Simulation summary

compound  space group  case  functional  remark  result
aqueous cleavage of the Ge-Ge bond of Ge(OGeH3)2(GeH3)-GeH3 (a cluster model of germanium under its native oxide) by water  -  extra explicit H2O: 3, medium: pure water, mechanism: associative  ωB97M-V/SMD//B3LYP-D4  this method missed its lab check  electronic energy of the product complex relative to the isolated reactants -47.2 kJ/mol
heavily doped InAs (F-43m) with 3.12% substitution of In by Hg ([Hg] = 5.6×10²⁰ cm⁻³)  -  ordered doping with neutral centers, lattice parameters constrained to undoped r2SCAN+rVV10 values, excluding spin-orbit coupling  TASK on r2SCAN geometries  the same calculation in HSE06 missed its lab check  theoretical ΔE_g on doping (host-like band edges) -0.081 eV
an extra Br atom in amorphous Ti37Al27C36  -  mean over cells, without zero-point energy  DFT (r2SCAN)  not checked against measurements; the chain of hops may not join up in DFT; for H in metallic glasses such barriers are mostly above the measured ones; a learned potential made the glass  permeation activation energy E_P per atom with respect to Br2 gas 3.30 eV
reaction of the NH2O⁻ ion with Ge(SiH3)3-H (a cluster model of SiGe) in water that breaks the Ge-H bond  -  explicit solvation by 3 further H2O, 1 mol dm⁻³ etchant, by an associative mechanism  PBE0-D3(BJ)/SMD//B3LYP-D4  this method missed its lab check; the change with temperature is unreliable; ωB97M-V's barriers for Ge and SiGe are far above those from measured etch rates  lg(k/s⁻¹) per bond from Eyring theory at 80 °C and c(etchant) = 1 mol/L -7.3
reaction of adsorbed RhCl(PF3)2 with adsorbed BH2 to form adsorbed Rh(PF3)2 and BH2Cl on Rh(211)  -  -  harmonic transition-state theory on rev-vdW-DF2  this method missed its lab check on barriers; the barrier may be far too high, as the path may not begin at the reactant's lowest pose; the path may not begin at the reactant's pose; no saddle, as the path falls straight to the products  log10 of the backward rate constant in site⁻¹ s⁻¹ at 300 °C and unit coverages 6.8
CNH2* dissociation to CNH* + H* on the (110) face of Al-terminated D0₂₃ (ZrAl3-type) ZrAl3  -  -  RPBE//rev-vdW-DF2  -  reaction barrier measured from the adsorbed reactant 1.40 eV
monoclinic ZrO2  P21/c  Cl on O's site next to interstitial H, charge +1, spin 1/2, on the O site with 3 Zr at a mean 2.09 Å, about C1 symmetry  PBEsol on HSE06 geometries  this charge is never the stable one  integrated spin density summed over all Cl sites 0.02 electrons; integrated spin density summed over all H sites 0.04 electrons; integrated spin density summed over all O sites 0.28 electrons; integrated spin density summed over all Zr sites 0.67 electrons
clean β-Ga2O3(010) slab  -  ordered monolayer of C6H6O (R-OH → RO* + H*, R = phenyl, H* on a surface anion), packing density 1.46 molecules/nm², 1 per supercell  r2SCAN+rVV10 on rev-vdW-DF2 geometries  not checked against measurements; the uncoated surface has a lower, rebuilt form; includes a rearrangement of the surface  monolayer formation energy per molecule from the uncoated substrate and the vapor (negative values favorable) -2.78 eV
alpha-quartz SiO2  P3_221, trigonal  H interstitial paired with a substitutional N impurity at the O site, total magnetization (μB): 1 for q = -1, 0 for q = -2, metastable minimum for q = -2  DFT (r2SCAN)  one charge is never the lowest (negative U); the pair isn't bound at some charges; one vibration describes it poorly; such barriers missed their lab check, and real ones can be far lower  electron capture barrier E_b (classical, CCD, initial charge state q = -1) 0.65 eV
P in-diffusion at Si-terminated C54 TiSi2(111)  -  axes a < b < c, 1.5 P atoms/nm², from its most stable site up to 2.15 Å deep to that 2.15 to 4.3 Å deep  RPBE on rescaled rev-vdW-DF2 geometries  not checked against measurements; the clean surface is partly reconstructed; a host atom moved far off its site; metastable, as a structure with a displaced host atom lies over 1 eV lower; the saddle leads to a state with a displaced host atom; not the effective barrier, as the route passes a lower minimum that would trap the atom  transition-state energy relative to the initial state, excluding zero-point energy 1.16 eV
P-4m2 phase of Si3Ge with carbon substituted for 0.521% of its silicon atoms (1.9×10²⁰ dopants per cm³)  -  ordered alloy, periodic array of neutral dopants, site next to 4 Si, undoped r2SCAN lattice, site symmetry -42m, no SOC  TASK on r2SCAN geometries  not checked against measurements; another form is close in energy, and other methods may prefer it  host-band free-carrier count per dopant 0.00
ordered Hf0.5Zr0.5O2  Pc, monoclinic  substitutional S impurity at the O site, polar orthorhombic phase, Hf and Zr in alternate (001) planes, charge +1, spin 1/2, on the O site with 2 Hf and 1 Zr at a mean 2.11 Å, about C1 symmetry, nucleus: O with 2 Hf at 2.05 to 2.26 Å and 1 Zr at 2.17 Å, 2.74 Å from the atom with the most spin  hybrid DFT (HSE06)  this charge is never the stable one  ¹⁷O isotropic hyperfine coupling constant -28.6 MHz; electron–nuclear dipolar coupling constant T for ¹⁷O (A∥ = A_iso + 2T) -17.7 MHz; ¹⁷O NQCC 2.09 MHz; asymmetry parameter of the electric-field-gradient (EFG) tensor 0.79; site spin magnetisation (Voronoi-cell integration) 0.109 electrons; atomic s spin population ρ_s (PAW sphere) 0.004 electrons
pristine tantalum (110) substrate  -  surface Ta atom (bonded to H and 10 Ta, and to C of the adsorbate; 0.1 Å above the adsorbate-free surface's top heavy atom; one of 3 alike) beside the adsorbed product of the step Et* → CH2=CH2* + H* (earlier: Et is adsorbed alone), 0.81 nm⁻² coverage  r2SCAN+rVV10  the product may have lower forms  Ta–H bond length 2.14 Å; shortest Ta–Ta bond length 2.82 Å; longest Ta-Ta bond distance 3.34 Å; distance from surface Ta to the bonded C atom of the adsorbate 2.24 Å
tantalum silicide (TaSi2)  P6_222, hexagonal  V_Ta–C complex, C neighboring 4 Si, incl. Ta vacancy formation, μ_C from CH4 with H2 as product, μ_Ta from pure Ta  r2SCAN+rVV10 on rescaled r2SCAN geometries  not checked against measurements  energy of solution ΔE_sol (ZPE not included) 7.10 eV; solution energy E_sol with r²SCAN ZPE 6.53 eV
B diffusion along the coincidence interface of Rh(111) with bcc Ta(110)  -  6:5 surface unit cells, twist angle 19.5°, in-plane strain in Ta of -0.4% and -2.4%  DFT (PBEsol)  the same calculation in r2SCAN missed its lab check; an idealized interface  segregation energy, E_seg, with respect to the most stable bulk site in Rh (negative for attraction) -0.28 eV
wurtzite AlN  P63mc  Ga on Al's site next to a vacancy of Al, net spin 2 μB at charge -1 and 1 μB at charge -2  HISS  this method missed its lab check  transition level ε(−/2−) measured from the VBM 2.87 eV; transition level ε(−/2−) measured down from the CBM 3.75 eV